formula & space group & system & theory & remark & result \\
\hline
La5Ni2Cu5 & Cmcm & - & r2SCAN & the magnetic order is undecided & net magnetic moment μ 0.03 μB per atom \\
trigonal SnTe$_5$ & P$\bar{3}$m1, #164 & - & r2SCAN+rVV10 & - & cell volume per atom 32.4 Å^3/atom \\
Zn16Hf7NbO32 & C2/m & - & r2SCAN & - & density ρ 6.79 g/cm^3; energy relative to competing phases 78 meV/atom; cohesive energy E$_c$ 5.39 eV/atom \\
triclinic Ca$_{12}$(SeO)(O$_2$)$_5$F$_{12}$ & P1, #1 & - & HSE06 & - & theoretical band gap in the presence of spin-orbit coupling 4.43 eV \\
tetragonal Y$_2$FeAl$_4$Ge$_2$ & I4/mmm, #139 & - & r2SCAN & - & formation energy per atom -0.59 eV/atom \\
triclinic CaSnGeO$_5$ & P$\bar{1}$, #2 & - & HSE06 & - & theoretical E$_g$^dir 4.54 eV \\
inverse spinel NiFe$_2$O$_4$ & Imma, #74 & (110) surface plane & r2SCAN+U & - & energy of adsorption E$_{ad}$ of H bound to an anion -2.21 eV \\
Ge3SeS2 & P3m1 & (11-22) surface & band alignment in G0W0 (on r2SCAN's bands) & a learned potential puts a cut that couldn't be used 0.10 J/m² lower & ionization energy (G0W0) 5.14 eV; G0W0 electron affinity 4.41 eV; G₀W₀ band-edge margin for HER at pH 7 -0.38 eV; hole driving force for water oxidation (G0W0, pH 7) -0.12 eV; limiting overpotential available for splitting neutral water at the most stable facet from one-shot GW -0.38 eV \\
monoclinic Ta$_4$CN & C2/m, #12 & - & phonons alone in r2SCAN, at 300 K & - & electronic mean free path ℓ at T = 300 K calculated with r²SCAN 7.2 nm \\
orthorhombic Zr$_3$ZnN & Cmcm, #63 & neutral nitrogen vacancy & r2SCAN & - & net moment change per monovacancy (ΔM$_{vac}$) 0.00 μ_B \\
Sr2Cu3O5 & Cmmm & - & r2SCAN+U & - & net magnetic moment μ 0.00 μB per atom \\
triclinic Zn$_7$Pt(O$_2$)$_8$ & P$\bar{1}$, #2 & treated as non-magnetic & r2SCAN & - & cell volume per atom 10.0 Å^3/atom \\
rhombohedral La$_2$MgNi$_9$ & R3m, #160 & - & r2SCAN & - & formation energy per atom -0.23 eV/atom \\
orthorhombic Th$_5$AsS$_4$ & Immm, #71 & (011) surface plane & PBEsol & - & γ$_{surf}$ 1.21 J/m² \\
hexagonal Hf$_2$ZnN & P6$_3$/mmc, #194 & (0001) surface plane & RPBE & on the Hf side of (0001), with the saddle 1.31 eV below the gas & RPBE energy barrier for dissociative chemisorption of N$_2$(g) 0.00 eV \\
monoclinic FeAlTiO$_5$ & C2/m, #12 & - & r2SCAN+U & - & bulk elastic modulus 188 GPa \\
cubic HgGa$_2$O$_4$ & Fd$\bar{3}$m, #227 & - & r2SCAN+rVV10 & - & density ρ 8.24 g/cm^3; energy relative to competing phases 42 meV/atom; cohesive energy E$_c$ 4.22 eV/atom \\
cubic CaCu$_6$O$_8$ & Fm$\bar{3}$m, #225 & - & HSE06 & - & cell volume per atom 12.9 Å^3/atom \\
monoclinic Ni$_7$Ir$_3$ & C2/m, #12 & - & r2SCAN & - & elastic shear modulus 108 GPa; Young's modulus E 282 GPa \\
WFeP & Pnma & - & HSE06 & - & theoretical band gap E$_g$ 0.00 eV \\
half-Heusler ZrPdSn & - & - & r2SCAN & - & net magnetic moment μ 0.00 μB per atom \\
tetragonal Sc$_2$MgAl$_5$ & P4/mmm, #123 & - & r2SCAN & - & formation energy per atom -0.42 eV/atom \\
CdIn16Ge7Te32 & I-4 & - & HSEsol & - & theoretical E$_g$^dir 0.99 eV; density ρ 5.53 g/cm^3; energy relative to competing phases 88 meV/atom \\
cubic RhAl$_2$ & Fd$\bar{3}$m, #227 & - & r2SCAN & - & bulk elastic modulus 142 GPa \\
tetragonal Ag$_2$InGaS$_4$ & I$\bar{4}$, #82 & - & evGW0 from r2SCAN & - & E$_g$^dir (evGW₀) 2.05 eV \\
orthorhombic Y$_{11}$Ir$_4$Tl$_9$ & Cmmm, #65 & - & r2SCAN & - & theoretical band gap E$_g$ 0.00 eV \\
rhombohedral ThZrC$_2$ & R$\bar{3}$m, #166 & - & r2SCAN & - & density ρ 8.97 g/cm^3; energy relative to competing phases 137 meV/atom; cohesive energy E$_c$ 7.29 eV/atom; density of states at the Fermi energy 0.15 per eV per atom \\
tetragonal NiRh$_3$Zn$_4$ & P4/mmm, #123 & - & r2SCAN & - & net magnetic moment μ 0.00 μB per atom \\
orthorhombic HfTaN$_2$ & Pbcm, #57 & - & PBEsol & - & density ρ 14.77 g/cm^3; energy relative to competing phases 78 meV/atom; density of states at the Fermi energy 0.30 per eV per atom \\
tetragonal Cu$_2$BeSiTe$_4$ & I$\bar{4}$, #82 & - & r2SCAN & - & elastic shear modulus 33 GPa; Young's modulus E 83 GPa \\
trigonal CaAs$_2$O$_6$ & P$\bar{3}$1m, #162 & - & r2SCAN & - & elastic shear modulus 73 GPa; Young's modulus E 184 GPa \\
hexagonal Ta$_{16}$GaC$_8$As$_7$ & P$\bar{6}$m2, #187 & - & r2SCAN & - & formation energy per atom -0.65 eV/atom \\